{"compound": "H-covered Si(001)-2×1, strained by −1.5% in its plane", "system": "neutral Bi atom on Si's site, 2.29 nm² cell", "method": "r2SCAN+rVV10", "remark": "this method missed its lab check", "E_seg (layer 9 → layer 1), with that site's H released as ½ H2(g), negative if favorable [eV]": -1.80}